Task: estimate the r2SCAN result for orthorhombic GdPd$_{2}$S (space group Cmcm).
Answer: total magnetic moment per atom 0.00 μB per atom

Task: estimate the the learned potential PET-MAD (on structures that it relaxed and DFT didn't) result for Li2CaSiO4 (space group I-42m) (ion: Li, by: vacancy).
Answer: Li vacancy migration barrier from a machine-learned potential 0.92 eV and activation energy for lithium migration in all three dimensions by the vacancy mechanism, from a machine-learned interatomic potential 2.08 eV

Task: estimate the optB86b-vdW result for triclinic Au$_{4}$P$_{2}$S$_{6}$ (space group P-1).
Answer: formation energy per atom -0.09 eV/atom

Q: What does PBE give for SrMgAu (space group Pnma)?
A: The crystallographic density D$_{x}$ is 6.37 g/cm3, the ΔE vs. competing phases is -57 meV atom⁻¹, the cohesive energy per atom is 2.67 eV/atom and the DOS(E$_{F}$) is 0.60 per eV per atom.

Task: estimate the r²SCAN+rVV10 result for K3Mg2B11P14 (space group P21).
Answer: crystallographic density D$_{x}$ 2.58 g/cm3, ΔE vs. competing phases 36 meV atom⁻¹ and cohesive energy per atom 4.71 eV/atom

Task: estimate the r2SCAN result for Cr2NiP (space group I-4).
Answer: crystallographic density D$_{x}$ 6.46 g/cm3, ΔE vs. competing phases 174 meV atom⁻¹, cohesive energy per atom 4.04 eV/atom and DOS(E$_{F}$) 0.68 per eV per atom

Task: estimate the PBE result for Sr2FeO3Cl (space group P4/nmm).
Answer: total magnetic moment per atom 0.00 μB per atom

Task: estimate the HSE06 result for TlTaSe3 (space group P63mc).
Answer: formation energy per atom -0.70 eV/atom

Q: What does a learned potential, which relaxed it where DFT didn't give for tetragonal Na$_{2}$MnSe$_{4}$ (space group I-42d)?
A: The MLIP-relaxed volume is 25.76 A^3/atom, the MLIP formation energy of the MLIP-relaxed structure is -0.803 eV/atom and the ML-potential energy above competing phases at the potential's own optimised structure is 59 meV atom⁻¹.

Q: What does r2SCAN give for tetragonal LiZrAu$_{2}$Sn$_{2}$ (space group I-42d)?
A: The average volume per atom is 22.1 A^3/atom.

Task: estimate the r²SCAN+rVV10 result for tetragonal CsLiMn$_{2}$As$_{2}$ (space group P4/nmm).
Answer: crystallographic density D$_{x}$ 4.81 g/cm3, ΔE vs. competing phases -16 meV atom⁻¹ and cohesive energy per atom 3.25 eV/atom

Q: What does r²SCAN+U+rVV10 give for monoclinic Fe$_{2}$TiCl$_{6}$ (space group C2/m)?
A: The theoretical bandgap is 1.24 eV.

Task: estimate the r²SCANh result for monoclinic CrTi$_{2}$O$_{6}$ (space group C2/m).
Answer: r²SCANh bandgap E$_{g}$ 1.35 eV and ΔE$_{g}$ (smallest vertical gap minus band gap, r²SCANh) 0.08 eV

Q: What does r²SCAN+rVV10 give for KSbS2 (space group C2/c)?
A: The average volume per atom is 28.6 A^3/atom.

Experiment gives CdIn2Se4 (α, P-42m) a smallest direct gap of 1.64 eV (optical absorption).
Q: What does G0W0@r²SCAN give for spinel CdIn2Se4 (space group Fd-3m)?
A: The minimum direct G0W0 band gap (r2SCAN starting point) is 1.40 eV and the energy difference between the lowest direct and fundamental quasiparticle gaps (G₀W₀, r²SCAN starting point) is 0.14 eV.

Q: What does r²SCANh give for monoclinic CuCoO(PO$_{4}$) (space group C2/c)?
A: The theoretical bandgap is 2.10 eV.